formula, space group, system, method, result
TiPd3Si8, Pm-3m, on the lattice of NiPd3Si8, HSE, lowest optical-branch frequency at the BZ center (negative for an imaginary mode) -139.4 cm⁻¹
L21 NbCo2Al, -, (001) plane strained biaxially by +1.6%, BEEF-vdW, lowest optical-branch frequency at the BZ center (negative for an imaginary mode) 202.2 cm⁻¹
CsIrSe2, No. 194, -, GGA-PBEsol, lowest optical-branch frequency at the BZ center (negative for an imaginary mode) 33.52 cm⁻¹
K2NaInI4, P2/m, "+1.5% uniaxial strain along [010], other dimensions held", r²SCAN, lowest optical-branch frequency at the BZ center (negative for an imaginary mode) 27.58 cm⁻¹; one-third of the trace of the high-frequency dielectric tensor 3.438; mean long-wavelength refractive index 1.854
GaSbO3, No. 160, -, MACE-MPA-0 (machine-learned potential), lowest optical-branch frequency at the BZ center (negative for an imaginary mode) 166.9 cm⁻¹
high-temperature tetragonal NbPO5, -, (100) plane strained biaxially by +0.8%, GGA-PBEsol, lowest optical-branch frequency at the BZ center (negative for an imaginary mode) 52.83 cm⁻¹
RhAlCu4, No. 123, -, GGA-PBEsol, lowest optical-branch frequency at the BZ center (negative for an imaginary mode) 131.1 cm⁻¹
TaMoCN, Imm2, -, GGA-PBEsol, lowest optical-branch frequency at the BZ center (negative for an imaginary mode) 184.6 cm⁻¹
SrZn3S4, No. 123, -, GGA-PBEsol, lowest optical-branch frequency at the BZ center (negative for an imaginary mode) -162.7 cm⁻¹
Mg2Hg4Se5S, No. 8, (100) plane strained biaxially by -0.75%, SevenNet-l3i5 (machine-learned potential), lowest optical-branch frequency at the BZ center (negative for an imaginary mode) 23.86 cm⁻¹
Al5BN6, No. 157, uniaxially strained by +1% along [0001], r²SCAN, "lowest optical-branch frequency at the BZ center (negative for an imaginary mode) 264.9 cm⁻¹; direction-averaged lattice contribution to the thermal conductivity at 300 K 119.9 W/mK; κL (⊥ c, 300 K) 117.7 W/mK; lattice thermal conductivity in the c direction at 300 K 124.4 W/mK; Tr(κL)/3 at 300 K with zero isotopic mass variance 120.6 W/mK"
Cd2MnI5Cl, No. 8, uniaxially strained by +1.5% along [100], r2SCAN+rVV10, lowest optical-branch frequency at the BZ center (negative for an imaginary mode) 37.75 cm⁻¹